[DFT (r2SCAN)] InAuNiSn in P3m1, #156: electronic density of states near the Fermi level (within about 0.2 eV) = 0.474 states/eV per atom, avg. Fermi velocity vF = 8.035 10⁵ m/s
[DFT (PBE)] Fe3Co2Pt in P2/m, (100) surface, 6.3 Å film: electronic density of states near the Fermi level (within about 0.2 eV) = 0.638 states/eV per atom, spin polarisation in the vicinity of the Fermi level = -56.04 %, largest single-site spin moment (m_max) = 2.979 Bohr magnetons
[DFT (PBE)] IrO2 in Pa-3, (001) surface, 7.3 Å film: electronic density of states near the Fermi level (within about 0.2 eV) = 0.707 states/eV per atom
[DFT (PBEsol)] TaMo2 in Fmmm, #69, (1 0 0) surface, 7.9 Å thick layer: electronic density of states near the Fermi level (within about 0.2 eV) = 1.126 states/eV per atom
[DFT (PBE)] Cu3Zn in R-3m, #166: electronic density of states near the Fermi level (within about 0.2 eV) = 0.276 states/eV per atom, avg. Fermi velocity vF = 10.42 10⁵ m/s
[DFT (PBE)] PdAg3 in I4/mmm, #139, (1 0 0) surface, 6.2 Å thick layer: electronic density of states near the Fermi level (within about 0.2 eV) = 0.307 states/eV per atom
[DFT (PBE)] InTe in P63/mmc, (10-10) surface, 3.7 Å film (remark: doubtful): electronic density of states near the Fermi level (within about 0.2 eV) = 0.377 states/eV per atom
[LDA (VWN)] FePtNi2 in Pmmm, #47, (1 1 0) surface, 8.4 Å thick layer: electronic density of states near the Fermi level (within about 0.2 eV) = 1.154 states/eV per atom, spin polarisation in the vicinity of the Fermi level = -56.18 %, largest single-site spin moment (m_max) = 2.925 Bohr magnetons